First-principles data

DFT-PBEsol predicts that the band of the symmetric C-H stretch of CH2 bonded to two C (mixed with the symmetric C-H stretch of CH2 bonded to C and Si; one mode per cell) at the reacting site after the step O-H* + Si(nPr)Cl3 → O-Si(nPr)Cl2* + HCl on OH-terminated amorphous SiO$_2$ (4.1 OH nm⁻²) (supercell cross-section 1.5 nm²) (remark: one small patch, and a learned potential made the glass; the product may have lower forms) has an average length of the stretching bonds of 1.106 angstrom. rev-vdW-DF2 gives the band of the antisymmetric Hf-N stretch of N bonded to two C and Hf (mixed with the rock of CH3 bonded to C; skeletal bend at N bonded to two C and Hf; one mode per cell) at the reacting site after the step Si-H* + Hf(NEtMe)4 → Si-Hf(NEtMe)3* + HNEtMe on H-passivated Si(111) surface with one H bonded to each top-layer Si (supercell cross-section 1.2 nm²) (remark: the product may have lower forms) an average length of the stretching bonds of 2.021 angstrom.